Computed values

monoclinic WOBr3 [C2/m, monoclinic], ε_[100] = +2%, uniaxial | rVV10 (remark: without LO-TO splitting) | highest zone-center phonon frequency 542 cm⁻¹
tetragonal La2ZnO2 [I4/mmm, tetragonal] | vdW-DF-cx | bulk modulus 65 GPa
CdZrPbO5 [P-1] | HSE06 | calculated smallest direct gap 2.806 eV
hexagonal NbW3CN3 [P-6m2, hexagonal] | PET-OMAD-S (machine-learned potential) | formation energy -0.6 eV per atom
Ti2GeN [R-3m] | LDA | density of states within about 0.2 eV of the Fermi level 0.606 states/eV per atom | mean Fermi velocity 4.157 10⁵ m/s
monoclinic GaAl3N3As [Cm, monoclinic] | LDA | density of states within about 0.2 eV of the Fermi level 0.086 states/eV per atom
zinc-blende BeS [F-43m, cubic] | CHGNet 0.3.0 (machine-learned potential) | volume 15 Å³ per atom
cubic CaMgIn2 [Fm-3m, cubic] | PBEsol | lowest optical phonon at the zone centre (negative if imaginary) 84.54 cm⁻¹
tetragonal SbSO [I4/mmm, tetragonal], ε = +2% along [110], all other strain components zero | HISS (remark: doubtful) | calculated smallest direct gap 1.603 eV
Sr2CaI6 [P-62m] | r2SCAN+D3(BJ)-ATM | static dielectric constant 14
triclinic Na2AsPS4 [P1, triclinic], ε_[001] = -1%, uniaxial | r2SCAN (remark: without LO-TO splitting) | highest zone-center phonon frequency 512 cm⁻¹
rhombohedral CuAl4 [R-3m, rhombohedral], constrained to the AgAl4 lattice | PBEsol | resistivity from phonons at 300 K (in the basal plane) 7.204 μΩ cm | resistivity from phonons at 300 K (along c) 8.934 μΩ cm | electron-phonon coupling constant λ 0.579 | electrons' mean free path at 300 K 10.71 nm